AgCu2Sb in P4/mmm
functional: LDA
calculated band gap: 0.00 eV

GaCl3 in P-1, at 2 GPa
functional: rev-vdW-DF2
a-axis lattice constant: 6.162 Å
unit cell dimension b: 6.178 Å
length of lattice vector c: 6.672 Å
ρ: 3.110 g/cm3
average nearest-neighbor distance: 2.161 Å
experimental value: GaCl3 (phase not stated) at ambient pressure: density = 2.47 g/cm³ (298 K)

RuPt in P4/mmm
functional: r2SCAN
density of electronic states g(E) within roughly 0.2 eV on either side of the Fermi level: 1.385 states/eV per atom
mean Fermi velocity ⟨v_F⟩: 4.927 10⁵ m/s

In2Pd4LuMg in R-3m, -0.75% strain applied along the [0001] axis
functional: r2SCAN
mean transverse strain ε_trans: 0.205 %

Ni2CoRu5 in I4/mmm, 16 GPa
functional: r2SCAN
net magnetization: 0.26 μ_B/atom

In4NAs2Sb in R3m, -3% [0001] uniaxial strain, lateral dimensions fixed
functional: TASK
density of electronic states g(E) within roughly 0.2 eV on either side of the Fermi level: 0.093 states/eV per atom

FeZrSi in P4/nmm
functional: HSE06
lowest q = 0 optical phonon frequency ν_opt (minus sign if imaginary): 131.8 cm⁻¹

PtSbS in P2_13, 2 GPa
functional: MS-PBEl
atomic volume: 19.6 Å^3/atom

Cu2Ag2Pt3 in I4mm
functional: optB88-vdW
atomic volume: 15.1 Å^3/atom

Sn4PdNiOs2Ta4 in I-4
functional: HSE06
calculated direct band gap: 1.271 eV
directionally averaged hole effective mass (harmonic mean): 0.758 m₀

YPdSn2 in P4/nmm
functional: PET-OMat-S (machine-learned potential)
atomic volume: 23.3 Å^3/atom

IrTi in Pm-3m
functional: LDA
density of electronic states g(E) within roughly 0.2 eV on either side of the Fermi level: 1.540 states/eV per atom
mean Fermi velocity ⟨v_F⟩: 3.463 10⁵ m/s

Mn3Co5 in Pmm2, +1.5% biaxial strain in the (001) plane
functional: r2SCAN
density of electronic states g(E) within roughly 0.2 eV on either side of the Fermi level: 1.102 states/eV per atom
spin polarization near E_F: -18.25 %
largest local magnetic moment (spin contribution): 3.123 Bohr magnetons

TiN in P6_3/mmc, 1.5 GPa
functional: SCAN
density of electronic states g(E) within roughly 0.2 eV on either side of the Fermi level: 0.412 states/eV per atom

Ta2Re7 in P-3m1
functional: r2SCAN
calculated band gap: 0.00 eV

InSb2Se4 in C2/m, ordering with C2/m symmetry, 47% of pairs unlike
functional: MACE-MPA-0 (machine-learned potential)
remark: doubtful: it includes the strain energy of another functional's geometry
energy difference ΔE with respect to the C2/m arrangement having 40% dissimilar-atom pairs: 14.18 meV atom⁻¹